Formula  Symmetry  Theory  m<sub>h</sub>* (harmonic average over directions) [m_e]
CaPbMo<sub>2</sub>O<sub>8</sub>  I-4, No. 82  AM05  1.951